First-principles data

We ran PET-OMat-S (machine-learned potential) on a neutral N vacancy (VN) (next to 1 Al and 3 In) in Al2GaIn3N6 [P3m1, no. 156] (36-atom supercell, elemental reference states) and found that its formation enthalpy is 1.23 eV.
When a neutral S interstitial (S_i) in SnTiS2Te2 [P3m1, no. 156] (24-atom supercell, elemental reference states) is calculated with r²SCAN+D3(BJ), the formation enthalpy is 0.17 eV.
We ran PBEsol on a neutral N-on-C antisite (NC) in Hf4C3N [Pm-3m, no. 221] (32-atom supercell, elemental reference states) (remark: doubtful: it includes the strain energy of another functional's geometry) and found that its formation enthalpy is -2.04 eV.
When a neutral In vacancy in LuAu2In [Fm-3m] (32-atom cell, from the pure elements) is calculated with PBEsol, the formation enthalpy is 1.86 eV.